First-principles data

Q: What does DFT-r2SCAN give for IrPbNaH6 (P3m1)?
A: The lowest optical phonon frequency at Γ (imaginary shown as negative) is 57.17 1/cm, the relative permittivity ε_r (electronic contribution, averaged over directions) is 5.378, the n_avg (long-wavelength limit, mean over directions) is 2.319 and the signed birefringence (n_ε − n_ω) is -0.328.

Q: What does DFT-HSE06 give for BAl4As4Sb (I-4m2)?
A: The lowest optical phonon frequency at Γ (imaginary shown as negative) is 60.75 1/cm.